Simulation summary

HSE06 ΔSCF predicts that an Al atom (bonded to 3 O at 1.73 to 1.74 Å and 1 Cl at 2.18 Å; bonded to the added Cl; 3.9 Å into the amorphous Al2O3 from the interface) at an O vacancy with added Cl (charge +1; 2.1 Å into the amorphous Al2O3 from the interface) in a stack of amorphous InGaZnO4 capped with amorphous Al2O3 (remark: atoms' shifts narrowly missed their lab check; one small model of the interface; includes a wider rearrangement of the stack; the frozen core made Al's shifts 12% off in test molecules) has an Al 2p XPS peak shift toward higher binding energy from the average position inside the amorphous Al2O3 before the defect is introduced of 0.34 eV.
PBEsol ΔSCF on HSE06 geometries predicts that an Al atom (bonded to 3 N at 1.81 Å; 2.4 Å from the defect's centre; 3.4 Å into the Al0.25Ga0.75N from the interface at the N face (000-1) of GaN) at an N vacancy (charge +3; 4.1 Å into the Al0.25Ga0.75N from the interface at the N face (000-1) of GaN) in a stack of pseudomorphic Al0.25Ga0.75N on GaN(0001) (remark: atoms' shifts narrowly missed their lab check; one small model of the interface; the alloy is an ordered stand-in; a final state kept from drawing electrons into an empty level; the frozen core made Al's shifts 12% off in test molecules) has an EB(Al 2p, with defect) − EB(Al 2p, same atom without defect) of 1.59 eV, an Al 2p binding-energy shift excluding final-state screening, vs. the same atom with no defect of 1.69 eV and a final-state (screening) contribution to the Al 2p binding energy shift relative to the same atom in the defect-free structure of -0.10 eV.